Computed values

hydrogen-terminated Si<sub>0.5</sub>Ge<sub>0.5</sub> (100)-(2×1) with singly capped dimer atoms, modified by adding 0.8 × 10¹⁴ cm⁻² of HF, recoil ejection of GeH2 from the surface, kick along the outward normal to the group GeH2 as a whole, which has 1 Ge-Si and 1 Ge-Ge bonds to the surface and whose Ge lies 1.38 Å below the highest atom, 1.22 nm² cell at 0 K, one trajectory after a recoil of 5.391 eV
functional: r²SCAN molecular dynamics
kinetic energy of GeH<sub>2</sub> along the surface normal at t = 494.8 fs: 0.02 eV